{"compound": "Rb2K2BeAs2", "space_group": "R-3m, rhombohedral", "method": "PET-OMAD-S (machine-learned potential)", "stiffness matrix element C44 [GPa]": 2.60, "Poisson's ratio (Hill)": 0.341, "longitudinal sound speed in the polycrystalline material [km/s]": 2.893, "polycrystalline transverse sound velocity [km/s]": 1.420, "Debye temperature from elastic constants [K]": 144.4}
{"compound": "CsAgTeCl6", "space_group": "P312, trigonal", "method": "SevenNet-l3i5 (machine-learned potential)", "stiffness matrix element C44 [GPa]": 3.42, "Poisson's ratio (Hill)": 0.377, "longitudinal sound speed in the polycrystalline material [km/s]": 2.009, "polycrystalline transverse sound velocity [km/s]": 0.892, "Debye temperature from elastic constants [K]": 89.90}
{"compound": "LaPdGaAl", "space_group": "R3m, rhombohedral", "method": "PET-OMAD-S (machine-learned potential)", "stiffness matrix element C44 [GPa]": 35.16, "Poisson's ratio (Hill)": 0.339, "longitudinal sound speed in the polycrystalline material [km/s]": 4.228, "polycrystalline transverse sound velocity [km/s]": 2.088, "Debye temperature from elastic constants [K]": 253.1}
{"compound": "AuCuSnBi", "space_group": "P3m1, trigonal", "method": "PET-MAD-S 1.6 (machine-learned potential)", "stiffness matrix element C44 [GPa]": 25.55, "Poisson's ratio (Hill)": 0.358, "longitudinal sound speed in the polycrystalline material [km/s]": 3.244, "polycrystalline transverse sound velocity [km/s]": 1.527, "Debye temperature from elastic constants [K]": 182.4}